DFT results

PBEsol run on ZnTi2N MAX phase, +1% (0001) biaxial strain finished: cell volume per atom = 12.9 Å³/atom
HSE06 run on NiMn2Co (P4/mmm), lattice fixed to that of CoPt2Ni finished: lowest optical-branch frequency at the BZ center (negative for an imaginary mode) = 167.8 cm^-1
optB88-vdW run on Pt4S2Se5Te (P3m1) finished: DOS within ~0.4 eV of E_F = 0.271 states/eV per atom
SevenNet-0+D3(BJ) (machine-learned potential) run on BaRbCO3F (P-6m2) (remark: doubtful: the cell is unstable against strain in DFT) finished: bulk modulus B_0 = 37 GPa
PET-OMAD-S (machine-learned potential) run on AlSr2GeP (P2_1/m) finished: cell volume per atom = 26.1 Å³/atom
PET-OMAD-S (machine-learned potential) run on Pd4Al3In5 (P-43m) finished: formation energy from the elements = -0.43 eV per atom
MACE-MPA-0 (machine-learned potential) run on IrPtNiAl3 (P4mm) (remark: without LO-TO splitting) finished: highest-frequency Γ mode without LO–TO splitting = 366 cm^-1
r2SCAN run on PtHf (P4/nmm) (remark: without LO-TO splitting) finished: highest-frequency Γ mode without LO–TO splitting = 148 cm^-1
PBEsol+DMFT run on NiPtIr2 (I-4m2), +0.75% (001) biaxial strain finished: computed band gap = 0.00 eV
MS2 run on CsH2I (Pmmn), +2.4% (001) biaxial strain finished: cell volume per atom = 32.7 Å³/atom
r2SCAN run on CuV (Pm-3m) (remark: without LO-TO splitting) finished: highest-frequency Γ mode without LO–TO splitting = 201 cm^-1
HSE06 run on HfLu2MgO6 (R-3) finished: cell volume per atom = 12.6 Å³/atom
r2SCAN run on Pt2PbSrBa2O6 (Cm), +1.6% (010) biaxial strain finished: cell volume per atom = 17.1 Å³/atom
r2SCAN run on BeHg4S3Te2 (R3m) finished: formation energy from the elements = -0.23 eV per atom
r2SCAN run on Si2Ge3C (Imm2) finished: DOS within ~0.2 eV of E_F = 0.025 states/eV per atom, isotropic shear modulus μ (Hill approximation) = 78.09 GPa, E_Hill = 187.0 GPa, Poisson's ratio (Hill) = 0.197, calculated Vickers hardness (empirical relation) = 11.79 GPa, longitudinal sound speed in the polycrystalline material = 6.836 km s⁻¹
HSE06 run on Al5N2P2As (R3m), ε_[1-100] = -2%, uniaxial finished: cell volume per atom = 16.4 Å³/atom
HSE06 run on Li2NaKS2 (P4mm) finished: computed minimum direct band gap = 3.704 eV
HSE06 run on Zn2Ti (P-62m) finished: lowest optical-branch frequency at the BZ center (negative for an imaginary mode) = 110.6 cm^-1
r2SCAN run on Al3Ni8C (P422) finished: lowest optical-branch frequency at the BZ center (negative for an imaginary mode) = 21.01 cm^-1
PBEsol run on Mn2Sr2OSe2F2 (I4/mmm) finished: polycrystalline transverse sound velocity = 2.614 km s⁻¹, θ_D from the mean sound velocity = 335.5 K
PBEsol run on KMgCuS2 (P2/c) (remark: doubtful) finished: directionally averaged hole effective mass (harmonic mean) = 1.397 m0
r2SCAN run on NaAgLiSb (P63mc), +0.5% biaxial strain in the (0001) plane finished: cell volume per atom = 22.2 Å³/atom
PET-OMat-S (machine-learned potential) run on K2NaSb (F-43m) finished: longitudinal sound speed in the polycrystalline material = 2.945 km s⁻¹, polycrystalline transverse sound velocity = 1.493 km s⁻¹, θ_D from the mean sound velocity = 153.2 K
PBEsol run on Zn3GaHf2 (R-3m) finished: formation energy from the elements = -0.33 eV per atom
PBEsol run on layered α-AlLiO2 finished: mass per unit volume = 3.401 g/cm^3, mean NN distance = 1.962 Å, length of lattice vector a = 2.803 Å, c = 14.19 Å, average of the 6 shortest interatomic distances from the Al site = 1.915 Å [lab value: density 3.41 g/cm³ (α), a = 2.8, c = 14.216 Å (α)]
HSE03 run on Ag2H6As2IBr (Pm) finished: computed minimum direct band gap = 2.868 eV
MS2 run on WTiNb2C4 (Pmm2), on the lattice of WTiMo2C4 finished: computed band gap = 0.00 eV
r2SCAN run on Cu2Y2Te3S (Cm) (remark: doubtful) finished: static dielectric constant κ = 17.3
HSE06 run on Rb2NaTeF (P4/mmm) finished: computed band gap = 2.14 eV
HSE06 run on AlW2V3 (P4/mmm) finished: formation energy from the elements = -0.16 eV per atom
PET-MAD-S 1.6 (machine-learned potential) run on MgAg6Al (P4/mmm) (remark: without LO-TO splitting) finished: highest-frequency Γ mode without LO–TO splitting = 213 cm^-1
PBEsol run on KInF2Cl2 (P4/mmm) finished: bulk modulus B_0 = 42 GPa